{"compound": "TlI (010) [Cmcm] grown on SiC (111)B [F-43m]", "method": "r²SCAN+rVV10 with HSE06 band edges", "remark": "this method missed its lab check", "E_c(film) - E_c(substrate) [eV]": -0.24}
{"compound": "R-3m GeSb2Te4(0001) on I-42d AgInSe2(101)", "method": "r²SCAN+rVV10 with HSE06 band edges", "remark": "this method missed its lab check", "E_c(film) - E_c(substrate) [eV]": 0.23}